At the r2SCAN with semicore states level, an O atom (bonded to 3 In and 1 Ga at 1.87 to 2.38 Å) in amorphous InGaZnO4 of low density (4.75 g/cm³) (defect-free, quenched sample 4) (remark: such values missed their lab check; a learned potential made the glass) shows a ¹⁷O quadrupole coupling constant (C_Q) of -2.66 MHz.
According to CCSD(T)//PBE0-D3(BJ), the gas-phase reaction B(NEtMe)3 + H2S → B(NEtMe)2(SH) + HNEtMe (remark: not checked against measurements; the barrier from the reactants' complex may be much higher) has an enthalpy of activation at 298 K (one step, relative to separated reactants) of 72.6 kJ mol⁻¹.
According to LAK on r2SCAN geometries, an O atom (bonded to 1 Ga and 2 Zn; 2.57 Å from the defect) at interstitial H (charge +1; as a hydroxyl; nearest metals Ga at 2.4 Å, Ga at 2.4 Å, Zn at 2.4 Å, Ga at 2.7 Å and Zn at 2.8 Å) in amorphous indium gallium zinc oxide with an atomic ratio of In:Ga:Zn = 1:2:1 (remark: such values missed their lab check; a learned potential made the glass) has a ¹⁷O quadrupole coupling constant (C_Q) of 5.19 MHz.
At the scalar-relativistic PBE0 level, an isolated neutral Be–La atom pair (lowest electronic state found, relative to the separate atoms) (remark: not checked against measurements) shows a V(r = 0.9 Å) of 77.88 eV, a V(r = 1 Å) of 52.60 eV, a V(r = 1.1 Å) of 35.25 eV, a V(r = 1.2 Å) of 23.32 eV, a V(r = 1.3 Å) of 15.31 eV and a V(r = 1.4 Å) of 10.06 eV.
According to HISS, missing O atom with 2 H atoms added, near the boundary of amorphous HfO2 on amorphous InGaZnO4 (0.0 Å into the amorphous HfO2 from interface 1) (remark: one site in one model; includes a wider rearrangement of the stack; a lower structure may be missing; the passivant doesn't stay bonded at the defect; its depth differs with its charge; not checked against measurements) has a ΔE of the passivation reaction with H2 molecules as reference, EF = midgap of a-InGaZnO4 (ΔE < 0 exothermic) of -4.00 eV.
According to DFT-PBEsol, Mo at the Cu Σ3 (111)[1-10] symmetric tilt GB (fcc) (one solute atom per 0.66 nm²) (remark: the same calculation in r2SCAN missed its lab check) has a solute segregation energy to the lowest-energy site from a substitutional site in bulk Cu (negative if bound) of -0.02 eV.
At the rev-vdW-DF2 level, an adlayer of atomic Al on Al/Rh-terminated RhAl(110) (1.01 nm² cell) shows a Φ(θ = 13.8 nm⁻²) of 4.31 eV, a Bader net charge per adsorbed species (mean) at 13.8/nm² of 0.35 e, a Φ(θ = 15.8 nm⁻²) of 4.21 eV and a Bader net charge per adsorbed species (mean) at 15.8/nm² of 0.29 e.
According to DFT-PBEsol, the band of the O-H stretch of hydrogen-bonded OH bonded to two Al (mixed with the O-H stretch of weakly hydrogen-bonded OH bonded to two Al; the highest in wavenumber of 3 such; one mode per cell) at the reacting site after the step O-H* + SiMe3Cl → O-SiMe3* + HCl on hydroxylated α-Al2O3(0001), with 15.3 bridging OH per nm² (1.4 nm² cell) (remark: such values missed their lab check in r2SCAN+rVV10; the product may have lower forms) has a band position (harmonic approximation) of 3651 cm-1.